Computed values

Task: estimate the r2SCAN and r2SCAN+rVV10 result for Ba4Sb2O (I4mm, #107).
Answer: highest polar longitudinal optical phonon frequency 260 cm⁻¹